Calculated properties

We ran RPBE on rescaled r2SCAN geometries on an additional F atom in a-Ir$_{45}$Ta$_{55}$ (averaged over cells, excluding ZPE) (remark: not checked against measurements; the search's rougher settings may have chosen the wrong site or path; an unconverged hop may be higher; for H in metallic glasses such barriers are mostly above the measured ones; a learned potential made the glass) and found that its activation energy of permeation (per atom, from F2 gas) is -0.01 eV.

When V_Ga near the HfO$_2$/(110)-oriented GaAs interface (depth 1.1 Å into GaAs from interface 2 (bottom GaAs(110)/HfO$_2$ interface), bonded to 3 As and 1 O) is calculated with HISS (remark: one site in one model; one charge is only metastable; the defect moves or rebonds away from this site; the same calculation in HSE06 missed its lab check), the transition level above valence band of GaAs (+1/0) is -0.05 eV.

When a boron–arsenic defect pair (B$_{\mathrm{C}}$–As$_{\mathrm{Si}}$) in 4H-CSi (4H polytype, charge +1, spin 1/2, on the quasi-cubic site of C and the quasi-cubic site of Si, about C1 symmetry, nucleus: Si with 3 C at 1.87 to 1.91 Å and 1 B at 1.98 Å, 1.98 Å from the atom with the most spin) is calculated with hybrid DFT (HSE06) (remark: probably depends on the cell's size; the isotropic part lacks core polarization), the isotropic ²⁹Si hyperfine coupling a is 4.49 MHz and the axial ²⁹Si hyperfine coupling b (A∥ = a + 2b) is -12.5 MHz.

We ran DFT (r2SCAN) on a substitutional molybdenum impurity at the niobium site in Al$_3$Nb (I4/mmm) (remark: not checked against measurements) and found that its solution energy (against bulk Mo and bulk Nb) is 0.43 eV.

When an O atom (neighbours Zn at 1.93 Å (which has 4 O), Zn at 1.94 Å (4 O), Zn at 1.96 Å (4 O), Zn at 2.06 Å (5 O); 3.55 Å from the defect) at an O vacancy (charge 0; the missing O was bonded to 4 Zn; nearest metals Zn at 1.5 Å, Zn at 1.6 Å, Zn at 2.3 Å, Zn at 2.4 Å and Zn at 3.6 Å) in amorphous Ga-Zn-O with Ga:Zn = 1:5 (spectral broadening 1 eV, measured ZnO peak used as the energy calibration standard) is calculated with r2SCAN with half a core hole (remark: not checked against measurements; a learned potential made the glass), the peak cross-section of the O K-edge absorption (1st of 2 peaks) is 1.06 Mb and the peak cross-section of the O K-edge absorption (2nd of 2 peaks) is 0.54 Mb.

When gaseous Al(C5Me5) (name: (pentamethylcyclopentadienyl)aluminium) is calculated with binary-encounter-Bethe (BEB) theory on G0W0 levels//ωB97X-D3(BJ) (remark: not checked against measurements), the total electron-impact ionization cross section at 50 eV is 29.6 Å², the total electron-impact ionization cross section at 70 eV is 30.5 Å², the total electron-impact ionization cross section at 100 eV is 29.1 Å², the total electron-impact ionization cross section at 200 eV is 22.4 Å², the total electron-impact ionization cross section at 500 eV is 12.8 Å² and the total electron-impact ionization cross section at 1000 eV is 7.72 Å².

When an ordered monolayer of the amine C18H39N (R-NH2 → RNH2*, R = octadecyl) on bare tetragonal SrTiO3(001), SrO-ended (coverage 4.95 molecules nm⁻², 3 per surface cell) is calculated with BEEF-vdW on rev-vdW-DF2 geometries (remark: not checked against measurements), the reaction energy per molecule (from the uncoated surface and the gas, negative if favourable) is -1.64 eV.

When a hydrogen–carbon defect pair (H$_{\mathrm{i}}$–C$_{\mathrm{N}}$) in c-BN (charge -1, spin 1/2, about Cs symmetry, nucleus: B with 1 C at 1.56 Å and 3 N at 1.58 to 1.59 Å, 2.16 Å from the atom with the most spin) is calculated with PBEsol on HSE06 geometries (remark: this charge is never the stable one), the isotropic ¹¹B hyperfine coupling a is 21.9 MHz, the axial ¹¹B hyperfine coupling b (A∥ = a + 2b) is 1.40 MHz, the quadrupole coupling eQVzz/h of ¹¹B is -1.37 MHz and the net spin on the atom (in its Voronoi cell) is 0.033 electrons.

We ran DFT (r2SCAN) on In on Hf's site next to S on O's site in monoclinic HfO2 (P21/c) (charge -1, on the O site with 3 Hf at 2.04 to 2.14 Å) and found that its Bader charge of Hf (one atom 3.9 Å from the defect's centre) is 2.64 e, its Bader charge of O (one atom 4.5 Å from the defect's centre) is -1.36 e and its Bader charge of O (one atom 4.8 Å from the defect's centre) is -1.29 e.

We ran ωB97X-D3(BJ) on the transition state of the gas-phase abstraction Ru(dmbd)(CO)3 + Br → Ru(CH3C(CH2)C(CH2)CH2)(CO)3 + HBr (doublet path; dmbd: 2,3-dimethylbutadiene) and found that its C-H distance (breaking bond) is 1.49 Å, its C-H Mayer bond order (breaking bond) is 0.37, its Br-H distance (forming bond) is 1.58 Å and its Br-H Mayer bond order (forming bond) is 0.66.

When a substitutional tantalum impurity at the vanadium site in NV$_2$ (P-31m) (rich limits from the elemental reference phases or the onset of spontaneous vacancy formation, neglecting secondary compound phases) is calculated with PBEsol on r2SCAN geometries (remark: not checked against measurements), the solution energy (V-rich, Ta from bulk Ta) is 0.48 eV and the solution energy (N-rich, Ta from bulk Ta) is -1.21 eV.

We ran a mean-field microkinetic model on rev-vdW-DF2 (worse than guessing on published processes) on thermal ALD of ScSi on Sc/Si-terminated ScSi(010) (axes c < a < b) from Sc(Me-amd)Cp2, then SiCl4, then H2 (doses: 10 Pa for 2 s then 100 Pa for 10 s then 100 Pa for 10 s, with 5 s purges, Me-amd: N,N'-dimethylacetamidinate) (remark: this model missed its lab check; the model has no silicide that is richer in Si; the precursor already loosens a ligand as it lands; the model has no sink for the precursor's carbon, so any that stays limits growth; some by-products' volatility is assumed; saturation is unsure, as dense layers rebuild the surface; no growth of ScSi, with solid ScCl3 favoured; that may be false, as this functional puts deposition too far uphill) and found that its net Sc growth per cycle (100 °C) is 0.00 atoms/nm².

When a substitutional vanadium impurity at the titanium site in anatase O$_2$Ti (charge -1, spin 1, about C2v symmetry, nucleus: V with 6 O at 1.93 to 2.07 Å, part of the defect and with the most spin) is calculated with PBEsol on HSE06 geometries (remark: not checked against measurements), the quadrupole coupling eQVzz/h of ⁵¹V is 5.71 MHz.

We ran ωB97M-V/SMD//B3LYP-D4 on the Si–O bond-breaking reaction of the SiO$_2$ model cluster Si(OH)F$_2$-OSi(OH)$_3$ with HO$_2$⁻ (O–O bond retained) in water (explicit solvation by 3 further H2O, 1 mol dm⁻³ etchant, by an associative mechanism) (remark: this method missed its lab check; in ωB97M-V/SMD it lies below a neighboring minimum, so is no barrier from that side) and found that its Gibbs energy of the fourth transition state relative to the separated reactants (Si-O breaks, 25 °C) is -0.7 kJ/mol.

We ran r2SCAN+rVV10 on rescaled r2SCAN geometries on diffusion of interstitial helium in Si$_2$V (P6$_2$22) (remark: not checked against measurements; reaching this path from the most stable site may cost more) and found that its migration barrier for diffusion in three dimensions (without zero-point energy) is 0.36 eV and its migration barrier for diffusion in three dimensions (with zero-point energy from r2SCAN) is 0.34 eV.

We ran r2SCAN ΔSCF on an O atom (neighbours In at 2.05 Å (which has 6 O), In at 2.14 Å (6 O), In at 2.24 Å (7 O), In at 2.57 Å (6 O)) in amorphous form of In$_2$O$_3$ (pristine, quenched model 6) (remark: not checked against measurements; a learned potential made the glass) and found that its core-level O 1s binding-energy shift (relative to its element's mean in the defect-free film) is -0.46 eV.